## aniline adsorbed on GaN(0001), with three F for every four top Ga atoms, coverage 0.95 × 10¹⁴ cm⁻², molecular state
r²SCAN+rVV10 results
remark: not checked against measurements; the slab has an unscreened polarization field; a bond of the surface opens
adsorption energy E_ads (negative = exothermic): -3.25 eV

## dehydrated amorphous SiO₂ with strained, exposed Si sites and 1.4 free OH/nm², C atom (bonded to 3 H and O; C-O 1.48 Å) of intact adsorbed SiPh(OMe)3, θ = 0.69 nm⁻²
PBEsol ΔSCF on r²SCAN+rVV10 geometries results
remark: its lab check passed, but had no case like this; one small patch, and a learned potential made the glass; the surface is metastable, as it has a lower form; at best metastable, as a reacted form is lower
C 1s core ionization energy (relative to the vacuum level of the surface with no adsorbate, calibrated using one experimental peak): 292.85 eV

## non-crystalline In–Ga–Zn oxide with [In]:[Ga]:[Zn] = 5:1:6, O atom (bonded to 2 In, 1 Ga and 1 Zn; 3.37 Å from the defect) at an O vacancy with one H 2.6 Å away (charge -1; as H on metal; the missing O was bonded to 2 In and 2 Zn; the metals nearest to the vacant site are In at 1.6 Å, In at 1.9 Å, Zn at 2.6 Å, Zn at 2.7 Å and Zn at 2.9 Å)
LAK on r²SCAN geometries results
remark: such values missed their lab check; a learned potential made the glass; it may ionize in a larger cell; metals trap two of the electrons, and in HSE06 such forms are almost never as stable as charge +1
¹⁷O quadrupole coupling constant (C_Q): 3.45 MHz

## monoclinic HfO2 [P21/c], Mg on Hf's site next to Ti on Hf's site, net spin 0 μB at charge -2 and 1 μB at charge -3
HSE06 results
remark: the pair isn't bound at some charges; such values missed their lab check
relaxation energy in charge state -2, from the equilibrium geometry of charge state -3: 1.05 eV
mean number of phonons emitted (Huang–Rhys factor) on relaxing in charge state -2 from the charge -3 geometry: 18
ħω_eff, charge state q = -2, along the -2/-3 configuration coordinate: 52 meV
relaxation energy in charge state -3, from the equilibrium geometry of charge state -2: 1.08 eV
mean number of phonons emitted (Huang–Rhys factor) on relaxing in charge state -3 from the charge -2 geometry: 19
ħω_eff, charge state q = -3, along the -2/-3 configuration coordinate: 50 meV

## gas-phase dissociation SnF(hmds)⁺ → Sn(hmds) + F⁺, hmds: bis(trimethylsilyl)amido
ωB97M-V//ωB97X-D3(BJ) results
remark: not checked against measurements
0 K dissociation energy: 14.64 eV

## zinc-blende InP [F-43m], N on P's site next to a vacancy of P, charge +1, C1 symmetry, local vibrational mode: the 3rd highest of 3
PBEsol at r²SCAN's lattice results
remark: the structure may be metastable in r2SCAN
harmonic wavenumber for a supercell of 64 lattice sites with single-k-point sampling: 379 1/cm

## tetragonal rutile tin dioxide, zinc incorporated on the tin sublattice next to antimony incorporated on the tin sublattice (Zn_Sn–Sb_Sn), lowest-energy configuration for each charge state
HSE06 results
remark: the supercell may bias an open shell's anisotropy; not checked against measurements
lowest principal value of the elastic dipole tensor for q = +1, EF = E_VBM (positive = expansive): -0.9 eV
intermediate principal component of the defect elastic dipole in charge state +1, Fermi energy at the valence-band maximum, positive for a defect that expands the host: -0.2 eV
elastic dipole tensor, max. principal value (q = +1, EF at VBM, > 0 for expansion): 0.1 eV

## Si₃H₈ on Si-terminated NiSi₂(111) with 7.8 preadsorbed CO per nm², cell cross-section 1.15 nm^2
optB88-vdW//rev-vdW-DF2 results
remark: the same calculation in rev-vdW-DF2 missed its lab check on clean surfaces; the surface itself rearranges; the layer rearranges into a lower form than its reference; an adsorbed state may be short-lived; the layer has a lower arrangement that the search missed; the layer is metastable
E_ads (negative if bound): -0.77 eV
adsorption energy relative to that on the clean surface (positive = destabilized): -0.13 eV

## alpha-Al2O3 [R-3c], Ga on Al's site next to Y on Al's site, in its lowest form at each charge
HSE06 results
remark: not checked against measurements
relaxation volume in charge state 0: 16.2 Å^3
slope of the defect formation energy versus biaxial strain in the (001) plane (tensile positive) for charge state 0: -515 meV/%
strain derivative of the defect formation energy under uniaxial tension along [100], charge state 0: -180 meV/%

## bilayer of BiTeBr (Te-Bi-Br from the bottom) in AbC AbC stacking, stacking sequence read from the bottom up, capital letters denote anions
optB86b-vdW results
remark: not checked against measurements; sensitive to the choice of valence shells
interlayer gap Δz between the interfacial atomic planes: 3.042 Å

## polar orthorhombic (Pca21) ZrO2 with Al on 6.25% of the cation sites and Ta on 6.25% of the cation sites, (001) film at -2% biaxial strain, one quasi-random Zr28Al2Ta2O64 cell, uniform polarization reversal with the polar and spacer layers swapping roles
HSE06 on r²SCAN+rVV10 geometries results
remark: not checked against measurements
barrier height for polarization switching: 44.5 meV per formula unit

## amorphous In2O3, In atom (bonded to 5 O; 3.50 Å from the defect) at an O vacancy (charge +2; the missing O was bonded to 3 In; nearest metals In at 2.3 Å, In at 2.3 Å, In at 2.6 Å, In at 3.0 Å and In at 3.5 Å)
HSE06 on r²SCAN geometries results
remark: such values missed their lab check, which had only other elements; a learned potential made the glass; includes a lasting rearrangement of the glass
¹¹⁵In NMR quadrupolar coupling parameter C_Q: 257 MHz

## CuAl2 [I4/mcm], C16 structure, in shear on (110) along [1-11], other stresses relaxed
r2SCAN results
remark: not checked against measurements
shear strain (engineering) at peak stress: 18.4 %

## β-Si3N4(10-10) with 4.5 NH2 and 4.5 NH per nm², band of the rock of NH2 bonded to Si (6 modes per cell) at the reacting site before the step N-H* + HfCl4 → N-HfCl3* + HCl, 1.3 nm² cell
PBEsol results
remark: such values missed their lab check in r2SCAN+rVV10
mean harmonic wavenumber weighted by IR intensity: 932 1/cm

## Sn_4 on W(110)-(2×1)-O (0.5 ML, threefold hollow sites), putative global minimum, unreacted with the surface
PBEsol results
remark: the same calculation in r2SCAN+rVV10 missed its lab check; a larger cell may hold a lower, longer shape; the program warned about an electronic state; the flat form isn't level
cohesive energy per atom of the adsorbed cluster, including its bonding to the surface, vs. free atoms (positive = bound): 3.62 eV

## NiCl₂ (10-14) with one NiCl₂ unit added, added Ni atom (originally bonded to 4 Cl) carrying 2 PEt3, 1.44 nm^2 surface supercell
r²SCAN+rVV10 results
remark: another spin state is close in energy
Bader partial charge on the nickel atom: 0.57 e
total Bader charge on the ligands: 0.71 e
outward movement of the Ni atom: 1.15 Å
shortest bond length between the Ni atom and the surface: 2.14 Å
CN of Ni to the surface (remaining bonds, excluding ligands): 2

## distorted, bare (100) slab of cubic TaN, Si atom (bonded to 4 O, and to N of the surface) of intact adsorbed Si(OEt)4, θ = 0.65 nm⁻²
PBEsol ΔSCF on r²SCAN+rVV10 geometries results
remark: its lab check passed, but had no case like this; the thin slab distorts; the surface is metastable, as it has a lower form; the slab is probably too thin, so it may be 0.4 eV off; the hole is probably overscreened in this small cell
binding energy of the Si 2p3/2 photoemission line (zero at the Fermi level, calibrated using one measured line): 102.91 eV

## β-gallium oxide [C2/m, monoclinic], potassium incorporated on the gallium sublattice (K_Ga), on Ga bonded to 6 O at 2.00 Å on average, magnetization 1 μB per cell at charge +1 and 0 μB per cell at charge 0
r2SCAN results
remark: the same atoms are lower as another defect; from an extrapolated curve; such values missed their lab check
relaxation energy in charge state +1, from the equilibrium geometry of charge state 0: 0.61 eV
mean number of phonons emitted (Huang–Rhys factor) on relaxing in charge state +1 from the charge 0 geometry: 14

## gas-phase dissociative ionization e⁻ + LaCp2(SiH3) → LaCp2⁺ + SiH3 + 2 e⁻
PBE0-D3(BJ)//ωB97X-D3(BJ) results
remark: not checked against measurements
thermochemical threshold at 0 K: 7.15 eV

## amorphous-phase MgSiO₃, one H2O molecule, at one cell's bottleneck, in a ring of 1 Mg, 4 Si and 5 O atoms, centred 1.8 Å from the nearest atom of the undisturbed glass, closest contact H to O 1.57 Å, at the transition state
r²SCAN+rVV10 results
remark: a learned potential made the glass; bonds of the glass change; for the intact gas, which may also react with the glass; a lower path may be missing
overall charge on the molecule by Bader partitioning: -0.04 e
maximum bond length in the molecule: 0.984 Å
largest shift in position of a host atom: 1.39 Å
strain energy of the glass network: 1.49 eV
deformation energy E_def remaining after guest removal: 0.16 eV

## zinc-blende GaAs [F-43m], Be on Ga's site next to a vacancy of Ga, net spin 2 μB at charge -2 and 1 μB at charge -3
HSE06 results
remark: the pair isn't bound at some charges; such energies were too low in their lab check
photon energy of vertical emission on electron capture at charge -2, if radiative: 0.46 eV
vertical optical ionization energy, electron to the conduction band, initial charge state -3: 0.81 eV
classical (Franck-Condon) emission energy for radiative hole capture at charge -3: 0.54 eV
E_abs for hole photoemission to the valence band from q = -2 (vertical): 0.89 eV

## Ge dangling bond back-bonded to two Ge and one O near the Al₂O₃/Ge(001) interface, 0.3 Å into the Ge from interface 2, the lower (001) face of Ge against Al2O3, total charge 0, reaction: Ge-H + HF → Ge-F + H2
r²SCAN+rVV10 results
remark: one path at one site in one model; the reactants have a lower arrangement; not checked against measurements
energy barrier from the initial state to the transition state: 1.28 eV

## RuTi [Pm-3m, cubic], gold diffusion via vacancies, substitutional on the Ti site, paired with V_Ti
PBEsol on r²SCAN geometries results
remark: not checked against measurements; may not be converged with the cell's size
vacancy–solute binding energy, positive for attraction: -0.41 eV

## the aqueous cleavage of the In-N bond of InF2(H2O)-NHIn(OH)2(H2O) (a cluster model of InN) by F⁻, 3 further explicit waters, etchant at 1 mol/L, a path on which the metal first binds the new group
B3LYP-D4/C-PCM results
remark: this method missed its lab check; the metal has fewer neighbors than in many solids, so may react far more easily than its film; the metal may hold too few waters; ωB97M-V's barriers on metals are below measured ones; forms with a further bridge, which can be much lower, were left out
Gibbs free energy increase at 25 °C between the two points that define the ωB97M-V barrier: 77.5 kJ/mol

## iridium monosilicide [Pnma, orthorhombic], antimony incorporated on the iridium sublattice (Sb_Ir)
r2SCAN results
Sb Bader charge: 0.48 e
Sb site moment, m(Sb): 0 Bohr magnetons
relaxation volume: 12.3 Å^3
d_min(Sb-Si): 2.65 Å
d_min(Sb-Ir): 2.67 Å

## reaction H2* → 2 H* on Ru/Si-terminated CsCl-type RuSi(110) precovered with 14.4 Si per nm², cell cross-section 0.97 nm^2
rev-vdW-DF2 results
H–H distance at the transition state (breaking bond): 0.91 Å
magnitude of the imaginary frequency at the transition state in the rigid-slab approximation: 658 1/cm
net adsorbate charge at the transition state from Bader analysis: -0.26 e
zero-point energy correction to the forward activation energy: 0.01 eV

## Cu (fcc) sigma-3 (111)[1-10] symmetric tilt grain boundary containing Rh, areal solute density 1/0.66 nm⁻²
PBEsol results
remark: the same calculation in r2SCAN missed its lab check
segregation energy at the most stable site, relative to a substitutional site in bulk Cu (negative = favorable segregation): 0.04 eV

## (001) slab of Hf₀.₅Zr₀.₅O₂ in the monoclinic P21/c phase between shorted Ir(110) capacitor plates, 8 cation planes thick, ordered alloy, clamped to the polar phase's lattice, twofold axis a along the polar phase's long axis, fcc Ir strained to fit the film, abrupt single-domain model
PBEsol with a finer k-mesh on r²SCAN+rVV10 geometries results
remark: not checked against measurements
change in the capacitor's total energy on going from the polar film to this phase: -32 meV per formula unit

## adsorbate-free Ta (110) facet, surface Ta atom (bonded to 10 Ta, and to 2 Cl of the adsorbate; 0.1 Å above the adsorbate-free surface's top heavy atom) beside the adsorbed product of the step HfCl4 → HfCl3* + Cl*, θ = 0.81 nm⁻²
r²SCAN on r²SCAN+rVV10 geometries results
remark: the product may have lower forms
Bader atomic charge q(Ta) in the electronic ground state: 0.18 e
Bader charge of Ta with the core hole (hole charge included): -0.49 e

## CHCCHO adsorbed on Rh(100)
optB88-vdW//rev-vdW-DF2 results
remark: the same calculation in rev-vdW-DF2 missed its lab check on binding energies
harmonic ΔG_ads at 200 °C, 10 Pa: -2.39 eV
harmonic ΔG_ads at 300 °C, 10 Pa: -2.09 eV
harmonic ΔG_ads at 400 °C, 10 Pa: -1.78 eV

## one NO molecule on free-standing monolayer h-BN with a ten-atom hole (two fused rings) whose 8 rim atoms each carry one H, the relaxed defect's two sides differ, and one is called the upper, in its physisorption well on the way out below
r²SCAN+rVV10 results
height of its centre of mass above the sheet's mid-plane: -1.99 Å
lateral COM distance from the defect centre: 0.06 Å
angle between the line from the molecule's N to its O and the normal that points away from the sheet: 24 degrees
charge carried by the molecule according to Bader partitioning: -0.01 e
closest N(molecule)···H(sheet) contact: 2.48 Å
closest approach of the molecule's N atoms to the sheet's N atoms: 3.26 Å

## aluminum nitride, germanium incorporated on the aluminum sublattice next to calcium incorporated on the aluminum sublattice (Ge_Al–Ca_Al), lowest-energy configuration for each charge state
DD-r²SCAN results
remark: not checked against measurements
relaxation volume ΔV_rel of the +1 charge state, Fermi energy at the valence band edge: 12.4 Å^3
defect relaxation volume in charge state +1 at EF = E_CBM: 19.4 Å^3
change in formation energy per unit tensile biaxial strain in the (001) plane for charge state +1 with the Fermi level at the valence band maximum: -182 meV/%
dE_f/dε for uniaxial stress ∥ [100] (ε > 0 in tension, q = +1, EF = E_VBM, min. over orientations): -77 meV/%
strain coefficient of the formation energy (tension positive) for uniaxial loading along [100] with free lateral relaxation, most positive over orientations, charge +1, Fermi level at EV: -57 meV/%